Simulation summary

When trigonal MoS2Te4W2 (P3m1) is calculated with r²SCAN+rVV10, the states at Fermi level with spin-orbit coupling is 0.06 per eV per atom.